Computed values

When Sn15Sr2Ba2 (No. 166) is calculated with r²SCAN, the states at the Fermi level is 0.56 per eV per atom. When SnGaIr2Sr (No. 129) is calculated with r²SCAN, the states at the Fermi level is 0.38 per eV per atom. We ran r²SCAN on Am2ThO6 (No. 164) and found that its states at the Fermi level is 0.57 per eV per atom. When Zn11NiZr (No. 12) is calculated with r²SCAN, the states at the Fermi level is 0.29 per eV per atom. We ran r²SCAN on Co2CaP2 (No. 139) and found that its states at the Fermi level is 0.44 per eV per atom. We ran r²SCAN on Zn5PdLa6 (No. 65) and found that its states at the Fermi level is 0.91 per eV per atom. When Zn2Pd4Sr3 (No. 12) is calculated with r²SCAN, the states at the Fermi level is 0.33 per eV per atom. When Ga6Ni6Hf (No. 71) is calculated with r²SCAN, the states at the Fermi level is 0.53 per eV per atom. When In11Pd6La5 (No. 65) is calculated with r²SCAN, the states at the Fermi level is 0.34 per eV per atom. We ran r²SCAN on Hf2Fe2Si2C (C2/m) and found that its states at the Fermi level is 0.35 per eV per atom. We ran r²SCAN on NiHoB4 (No. 139) and found that its states at the Fermi level is 0.28 per eV per atom. We ran r²SCAN on Cu3CoCr8Se16 (P-4m2) and found that its states at the Fermi level is 0.35 per eV per atom.